Computed values

crystal & symmetry & system & functional & remark & common logarithm of the equilibrium B-to-host atom ratio in solid solution at 100 °C & common logarithm of the equilibrium B-to-host atom ratio in solid solution at 400 °C & common logarithm of the equilibrium B-to-host atom ratio in solid solution at 800 °C \\
\hline
NiSi & Pnma, No. 62 & B$_{\mathrm{i}}$ defect, under 1 bar each of B2H6 and H2, if no compound forms & r²SCAN+rVV10 on rescaled r²SCAN geometries & not checked against measurements & -21.3 & -9.5 & -4.0 \\